DFT results

Calculations on Tl2Si4O9 in #176 with HSE06 hybrid DFT yield a calculated minimum direct energy gap of 4.42 eV.

Calculations on La2ZnO2Te2 in #137 with r2SCANh yield a calculated minimum direct energy gap of 2.87 eV, a calculated Eg (with SOC) of 2.33 eV, a D_calc of 6.32 g/cm³ and an energy above the lowest-energy combination of other phases of 27 meV per atom.